DFT results

1. Mg29Ga2Te32 in P-42m, (110) surface: r2SCAN+rVV10 (remark: may be polar) surface formation energy 0.5 J/m2
2. Co<sub>3</sub>AlSi<sub>5</sub> in No. 44: r²SCAN transport spin polarisation P<sub>t</sub> (negative for minority spin) 0.00 %, ħω_p (minimum over directions) 5.02 eV, maximum plasma frequency over all directions 6.47 eV, resistivity × mean free path (ρλ) 9.3 10⁻¹⁶ Ω m², ρ × λ (best axis) 7.6 10⁻¹⁶ Ω m², highest ρλ among the transport axes 12.1 10⁻¹⁶ Ω m²
3. Ta<sub>3</sub>W<sub>2</sub>In in No. 129: r²SCAN mass density 15.58 g cm⁻³, decomposition energy (negative if stable) 78 meV atom⁻¹, cohesive energy 7.03 eV atom⁻¹, DOS at E<sub>F</sub> 0.67 per eV per atom
4. HfMo<sub>15</sub>C<sub>8</sub> in No. 1: r²SCAN V/N 13 Å^3/atom
5. InGaI<sub>3</sub> in No. 14: r2SCAN+rVV10 mass density 4.88 g cm⁻³, decomposition energy (negative if stable) -22 meV atom⁻¹, cohesive energy 2.55 eV atom⁻¹
6. In2Se3 in R3m: r²SCAN magnetic moment per atom 0.0 μB/atom
7. Ba<sub>4</sub>WO<sub>7</sub> (100) surface in No. 15: r²SCAN (remark: on (100), next to Ba and O) dissociative chemisorption energy of H<sub>2</sub> with fragments on neighbouring sites at the r²SCAN level -0.53 eV
8. Tm<sub>3</sub>Bi<sub>13</sub>O<sub>24</sub> in No. 1: HSE (remark: 4f levels left out) calculated bandgap 3.4 eV
9. AlSiCN in No. 29: r²SCAN enthalpy of formation -0.9 eV atom⁻¹
10. Al16GeAs15 in I-43m: r²SCAN bulk modulus B<sub>0</sub> 74 GPa
11. Ba<sub>2</sub>Mg<sub>2</sub>Sb<sub>2</sub>Te in No. 166, neutral Te-site vacancy (VTe), Te-rich: r2SCAN+rVV10 defect formation energy 4.5 eV
12. Ni<sub>6</sub>RuZn in No. 141: r²SCAN V/N 11 Å^3/atom
13. Mg2Cu in Fddd, (115) surface: r²SCAN vacuum work function 3.9 eV
14. ordered Hf<sub>0.75</sub>Zr<sub>0.25</sub>O<sub>2</sub> in No. 111: r²SCAN clamped-ion dielectric permittivity ε(∞) 4.82, wavenumber of the lowest optical phonon at the Γ point 74 1/cm, maximum phonon frequency ω<sub>max</sub> at Γ (with NAC) 730 1/cm
15. Nd<sub>2</sub>Ge<sub>3</sub>O<sub>9</sub> in No. 2: a search for surface states (r2SCAN) (remark: may differ on a face or cut of like energy; 4f levels left out) calculated portion of the bandgap spanned by surface states 0.43 eV, calculated extent of occupied surface states into the band gap 0.43 eV, calculated intrusion of empty surface bands into the bulk gap 0.00 eV
16. Cs<sub>18</sub>O<sub>4</sub>Te<sub>3</sub> in No. 11: r2SCAN+rVV10 V/N 49 Å^3/atom